Simulation summary

Formula	Space group	System	Functional	Result	experiment
beta-lithium nitride	-	+0.75% biaxial strain in the (10-10) plane	GGA-PBE	mean electronic relative permittivity 5.356; long-wavelength refractive index (mean over directions) 2.314	unstrained Li3N (P6/mmm): refractive index 2.12 (at 589 nm)
PbHgSeTe	P63mc, #186	+0.8% biaxial strain in the (0001) plane	PBE+D3(BJ)	volume 35 Å³/atom	-
ordered Ta0.5Nb0.5As0.5P0.5	Cm, #8	-2.4% uniaxial strain along [010]	GGA-PBE	volume 17 Å³/atom	-
chromium diboride	P63/mmc, #194	-	GGA-PBE	formation energy -0.4 eV/atom	CrB2 (hexagonal, P6/mmm): formation enthalpy -30 kcal/mol, or -0.434 eV/atom